Task: estimate the DD-r²SCANH result for AsSeBr in P21/m, #11.
Answer: calculated bandgap 1.73 eV

Task: estimate the r²SCAN+D3(BJ) result for a free-standing 2D crystal of MoV2Se6 in C2/m, #12 (2L).
Answer: calculated bandgap 0.00 eV

Task: estimate the HSE06 result for NaK2H3Cl6 in C2/m, #12.
Answer: calculated bandgap 6.58 eV

Q: What does HSEsol+SOC give for the (0001) surface of In2Se (indium(I) selenide) in P63/mmc, #194 (16.9 Å thick layer)?
A: The calculated bandgap is 0.00 eV.

Q: What does HISS give for Cd4MgS3Se2 in R3m, #160?
A: The calculated bandgap is 2.14 eV.

Q: What does HISS give for the (110) surface of ZrMgN2 in I41/amd, #141 (7.9 Å thick layer)?
A: The calculated bandgap is 2.18 eV.

Q: What does LDA give for the (110) surface of Ir3Sc2Y in P4/mmm, #123 (9.1 Å thick layer)?
A: The calculated bandgap is 0.00 eV.

Task: estimate the r²SCAN result for BiMg2SbN4 in Pmn21, #31.
Answer: calculated bandgap 1.20 eV

Q: What does HSE06 give for the (10-10) surface of Sn5Mg in P-62m, #189 (9.8 Å thick layer)?
A: The calculated bandgap is 0.00 eV.

Task: estimate the HISS result for the (100) surface of AlFe5Mn2 in I4/mmm, #139 (3.9 Å thick layer).
Answer: calculated bandgap 0.00 eV

Q: What does r²SCAN give for the (010) surface of MgCdSSe in Pm (14.6 Å film)?
A: The calculated bandgap is 2.48 eV.

Q: What does HISS give for the (100) surface of MnCaOS in Cmc21, #36 (9.4 Å thick layer) (remark: not the ground state)?
A: The calculated bandgap is 3.19 eV.